First-principles data

We ran r2SCAN on SiTe4 (P-4) and found that its bulk modulus is 12 GPa.
When InSn3Sb (Cm) is calculated with r²SCAN+rVV10, the bulk modulus is 44 GPa.